Simulation summary

Compound & Space group & Method & min. plasma freq. over all directions [eV] & Largest principal value of the plasma frequency tensor [eV] & RMS Fermi velocity v$_F$,rms [10⁵ m/s] & ρλ product [10⁻¹⁶ Ω m²] & Resistivity–mean free path product along the most favorable axis [10⁻¹⁶ Ω m²] & ρλ along the worst axis [10⁻¹⁶ Ω m²] \\
\hline
ZrTe$_3$ & P2$_1$/m, monoclinic & r²SCAN+rVV10 & 0.75 & 5.19 & 6.24 & 32.7 & 15.1 & 308.3 \\
CaGeN & P4/nmm, tetragonal & r²SCAN+rVV10 & 1.76 & 6.73 & 10.59 & 18.1 & 12.8 & 116.6 \\
Li$_2$ZnAl & F$\bar{4}$3m, cubic & r²SCAN & 7.26 & 7.26 & 11.32 & 10.7 & 10.7 & 10.7 \\
Chevrel phase LiMo$_6$S$_8$ & - & r²SCAN & 1.69 & 2.01 & 2.15 & 33.7 & 28.0 & 37.5 \\